First-principles data

Crystal & Space group & Case & Method & Remark & Result \\
\hline
gas-phase reaction Al(N(CH3)2)2(EtCp) → Al(cyclo[C(CHCH3)CHCHCHCH])(N(CH3)2) + HN(CH3)2 & - & - & CCSD(T)//PBE0-D3(BJ) & the same calculation in ωB97M-V missed its lab check on main-group barriers; the saddle lies below the separated products & activation enthalpy at 298 K (one step) 150.7 kJ/mol \\
asymmetric 21.8° grain boundary (1 -5 3)/(1 -17 5) (Σ21) in bcc Mo & - & - & r2SCAN & - & excess volume per area 0.18 Å; shortest Mo-Mo distance 2.41 Å \\
4H-SiC & P63mc & Fe on Si's site, 4H polytype, charge -2, spin 2, on the hexagonal site of Si, about Cs symmetry, nucleus: Si with 4 C at 1.82 to 1.91 Å, 3.07 Å from the atom with the most spin, mean of 2 alike, the lower in isotropic coupling's size of 2 such & HSE06 & sensitive to the k-mesh & net spin on the atom (in its Voronoi cell) 0.015 electrons; net s spin on the atom (in its PAW sphere) 0.002 electrons; net p spin on the atom (in its PAW sphere) 0.002 electrons; net d spin on the atom (in its PAW sphere) 0.004 electrons \\
slab model of the orthorhombic Pca21 HfO$_{2}$ (010) surface (free-standing, 7 cation layers) & - & polar axis: c, adsorbates: none & HSE06 on r²SCAN+rVV10 geometries & this method missed its lab check; the k-mesh can miss a band edge & ionisation energy (from the bulk band edge, face with the higher vacuum level) 8.56 eV; ionisation energy (from the bulk band edge, face with the lower vacuum level) 8.33 eV \\
adsorbed N$_{2}$H$_{4}$ on Hf/N-terminated HfN(100) & - & - & RPBE//rev-vdW-DF2 & the same calculation in rev-vdW-DF2 missed its lab check; the program warned about an electronic state & adsorption energy (negative if bound) -0.61 eV; formation energy (against NH3(g) and H2(g)) 1.40 eV \\
wurtzite BeO with Zn on 33.3% of the cation sites & - & stress-free, one quasi-random Be32Zn16O48 cell, single domain & LDA & not checked against measurements & piezoelectric constant e33 0.76 C/m²; piezoelectric constant e31 -0.44 C/m²; piezoelectric constant e15 -0.28 C/m²; piezoelectric constant e31,f of a clamped film -0.68 C/m² \\
dissociation of adsorbed CO$_{2}$ into adsorbed CO and O on O-precovered Ru(10-15) (8.9 O atoms per nm²) & - & periodic surface cell of 1.35 square nanometres & rev-vdW-DF2 & this method missed its lab check on clean surfaces' barriers; the barrier may be too high, as the path starts above the reactants' lowest state; the layer rearranges into a higher form than its reference, and a lower one may exist; the search may have missed a lower arrangement of the layer; it binds differently on the clean surface & energy of the transition state less that on the clean surface, both relative to the gas 1.30 eV \\
an isolated pair of neutral O and Ca atoms & - & lowest electronic state found, relative to the separate atoms & scalar-relativistic r²SCAN & not checked against measurements & interaction energy (0.1 Å apart) 11712.2 eV; interaction energy (0.125 Å apart) 8215.8 eV; interaction energy (0.15 Å apart) 6049.5 eV; interaction energy (0.2 Å apart) 3551.5 eV; interaction energy (0.25 Å apart) 2226.8 eV; interaction energy (0.3 Å apart) 1476.0 eV \\